First-principles data

Formula & Space group & Case & Method & Remark & Result \\
\hline
indium phosphide & F-43m & Li_i at the 30° P-core Shockley partial, Burgers vector 1/6⟨112⟩, line along ⟨110⟩, glide plane (111), core structure: glide set, with its core atoms paired along the line, one defect per 16.7 Å of line & HSE06 on r²SCAN geometries & not checked against measurements & ground-state charge of the core-segregated defect with EF at the middle of the band gap 1 e; most stable charge state in the bulk with the Fermi level at mid-gap 1 e \\
Al atom inserted into amorphous GeSe & - & εF = Eg/2, referenced to the VBM & DD-PBE0 on r²SCAN geometries & not checked against measurements; a learned potential made the glass & equilibrium charge state 1 e \\
SiC & P63mc & interstitial Na at the C core of the basal 90° Shockley partial, 4H polytype, Burgers vector 1/3⟨1-100⟩, line along ⟨11-20⟩, glide plane (0001), core structure: glide set, with the single-period reconstruction, one defect per 12.3 Å of line & HSE06 on r²SCAN geometries & not checked against measurements & ground-state charge of the core-segregated defect with EF at the middle of the band gap 1 e; most stable charge state in the bulk with the Fermi level at mid-gap 1 e; charge transition level ε(+1/0) at the dislocation core, relative to the bulk VBM 2.07 eV; charge transition level ε(0/-1) at the dislocation core, relative to the bulk VBM 2.23 eV \\
an extra Ir atom in organosilicate glass (SiCOH) with one methyl group to three Si & - & Fermi level at mid-gap & r2SCAN & not checked against measurements; the glass is a bond-switching model & equilibrium charge state 0.00 e \\
Ge atom inserted into amorphous AlN & - & εF = Eg/2, referenced to the VBM & HSE06 on r²SCAN geometries & not checked against measurements; a learned potential made the glass; no lower charge was tried & equilibrium charge state 2 e \\
silicon & Fd-3m & Zr dopant on the Si lattice site at the Shockley partial with 90° between its line and Burgers vector, Burgers vector 1/6⟨112⟩, line along ⟨110⟩, glide plane (111), core structure: glide set, with the double-period reconstruction, one defect per 15.4 Å of line & HSE06 on r²SCAN geometries & not checked against measurements & ground-state charge of the core-segregated defect with EF at the middle of the band gap 0.00 e; most stable charge state in the bulk with the Fermi level at mid-gap 0.00 e \\
amorphous BN (sp²-bonded) containing one interstitial Sb atom & - & εF = Eg/2, referenced to the VBM & PBEsol on r²SCAN geometries & not checked against measurements; the glass is a bond-switching model; the guest binds to a flaw of the glass in some cells & equilibrium charge state 0.00 e \\
aluminum arsenide & F-43m & S substituting for As at the Al core of a 90° Shockley partial, Burgers vector 1/6⟨112⟩, line along ⟨110⟩, glide plane (111), core structure: glide set, with the double-period reconstruction, one defect per 16.1 Å of line & HSE06 on r²SCAN geometries & not checked against measurements & ground-state charge of the core-segregated defect with EF at the middle of the band gap 1 e; most stable charge state in the bulk with the Fermi level at mid-gap 1 e \\
an extra Ga atom in amorphous LaAlO3 & - & Fermi level at mid-gap & r2SCAN & not checked against measurements; a learned potential made the glass & equilibrium charge state 3 e \\
interstitial Sn in Si-rich a-SiN:H (13 at.% H) & - & εF = Eg/2, referenced to the VBM & HSE06 on r²SCAN geometries & not checked against measurements; the glass is a bond-switching model; no lower charge was tried & equilibrium charge state 0.00 e \\
zinc selenide & F-43m & Cu_Zn at the Zn core of the 30° Shockley partial dislocation, Burgers vector 1/6⟨112⟩, line along ⟨110⟩, glide plane (111), core structure: glide set, unreconstructed, one defect per 16.0 Å of line & HSE06 on r²SCAN geometries & not checked against measurements & ground-state charge of the core-segregated defect with EF at the middle of the band gap -1 e; most stable charge state in the bulk with the Fermi level at mid-gap -1 e; (0/-1) transition level above the bulk valence band maximum for the defect in bulk material 0.64 eV \\
an extra Sb atom in hydrogenated amorphous silicon carbide (SiC:H) with 42% H & - & Fermi level at mid-gap & HSE06 on r²SCAN geometries & not checked against measurements; the glass is a bond-switching model & equilibrium charge state 0.00 e \\